Simulation summary

r²SCAN+rVV10 predicts that c-BN(110) with a tetragonal CoSn2(110) overlayer (remark: this method failed a lab check: work of separation) has a work of separation of 0.519 J/m². r²SCAN+rVV10 predicts that Pm-3m RuAl(100) on Fmmm Rb2P3(111) (remark: this method failed a lab check: work of separation) has a work of separation of 3.36 J/m². r²SCAN+rVV10 predicts that the Cu(111)–Ti2N(101) interface has a work of separation of 2.84 J/m², a work of adhesion (at most twice the metal's surface energy) of 2.84 J/m², a contact angle of 57.7 degrees and a spacing of 2.06 Å. r²SCAN+rVV10 with HSE06 band edges gives monoclinic Pt3Si(11-1) deposited on α-SnWO4(010) (remark: this method failed a lab check: a barrier's change between two metals on one substrate) an electron barrier of 0.594 eV and a hole barrier of 1.18 eV. r²SCAN+rVV10 with HSE06 band edges predicts that fcc Au(111) deposited on rhombohedral LiTaO3(11-20) (remark: this method failed a lab check: a barrier's change between two metals on one substrate) has an electron barrier of 1.65 eV and a hole barrier of 3.59 eV. r²SCAN+rVV10 predicts that the Au(111)–CaWO4(001) interface (remark: this method failed a lab check: a work of adhesion's change between two substrates) has a work of separation of 0.480 J/m², a work of adhesion (at most twice the metal's surface energy) of 0.479 J/m² and a contact angle of 127 degrees. r²SCAN+rVV10 predicts that hexagonal Ti(0001) with a monoclinic HfTe3(001) overlayer has a work of separation of 2.25 J/m², a shortest distance across of 2.69 Å and a contact potential of 0.147 eV. a dielectric-dependent hybrid + spin-orbit coupling gives the junction between BaTiO3 and SrHf0.75Ti0.25O3 on KTaO3(001) (remark: this method failed a lab check: barrier for electrons) an electron barrier from the first layer into the second of 1.20 eV. r²SCAN+rVV10 gives cubic CaSe(100) with a hexagonal Ta4AlC3(0001) overlayer (remark: this method failed a lab check: work of separation) a work of separation of 1.26 J/m². r²SCAN+rVV10 with HSE06 band edges gives rhombohedral NaScO2(10-14) on tetragonal SnO2(100), fit 2 a valence offset (film less substrate) of 1.16 eV and a conduction offset (film less substrate) of 4.10 eV. r²SCAN+rVV10 with HSE06 band edges predicts that Fm-3m SrO(100) on Pca21 ZrO2(100) has a valence offset (film less substrate) of 0.854 eV and a conduction offset (film less substrate) of 0.128 eV. r²SCAN+rVV10 predicts that the Bi(0001)–Y2Si2O7(111) interface has a spacing of 2.58 Å.